DFT results

| compound | space group | theory | result |
|---|---|---|---|
| BaSr<sub>2</sub>Mn<sub>2</sub>Si<sub>4</sub>O<sub>14</sub> | C2, No. 5 | r²SCAN+U | magnetisation 0.32 T |
| yttrium scandium iridium silicide Y<sub>3</sub>Sc<sub>3</sub>IrSi<sub>2</sub> | P-62m, No. 189 | DFT (r2SCAN) | magnetisation 0.078 T; spin polarisation at Fermi level 75 % |
| potassium yttrium plutonium oxide K<sub>3</sub>YPu<sub>2</sub>O<sub>9</sub> | P-3m1, No. 164 | DFT (r2SCAN) | magnetisation 0.10 T |
| intermetallic VMn<sub>5</sub>Al<sub>4</sub> | P4/mmm, No. 123 | DFT (r2SCAN) | magnetisation 1.18 T; spin polarisation at Fermi level -22 % |
| Nb4CoRu5 | C2/m | DFT (r2SCAN) | magnetisation 0.14 T; spin polarisation at Fermi level 16 % |
| Cu6MgOF11 | P1 | DFT (r2SCAN) | magnetisation 0.26 T; spin polarisation at Fermi level -100 % |
| lead americium oxide PbAm<sub>2</sub>O<sub>2</sub> | I4/mmm, No. 139 | DFT (r2SCAN) | magnetisation 1.27 T; spin polarisation at Fermi level 82 % |
| intermetallic La<sub>5</sub>Al<sub>9</sub> | R-3m, No. 166 | DFT (r2SCAN) | magnetisation 0.023 T; spin polarisation at Fermi level -14 % |